First-principles data

adsorbate-free W(110) against non-crystalline Si3N4 with 4.3 NH2 and 4.3 NH per square nanometre, initial uptake of bis(cyclopentadienyl)dimethylhafnium after the inhibitor trimethoxy(propyl)silane (100 Pa; a layer with a one-molecule gap in each cell wherever it stays), precursor pressure of 10 Pa; transition-state theory on rev-vdW-DF2//r2SCAN+rVV10 (no better than guessing on published processes) (remark: this method missed its lab check on sticking probabilities; first steps on ideal surfaces, not a film's selectivity; one patch of a glass that a learned potential made; the limits are for a further step that takes 1 s or no time; the slab has a lower form; this approach missed its lab check on selectivity); lower bound on the orders of magnitude by which uptake is faster on W(110) than on Si3N4 at 150 °C: 0.0; upper bound on log10 of the uptake-rate ratio, W(110) to Si3N4, at 150 °C: 9.5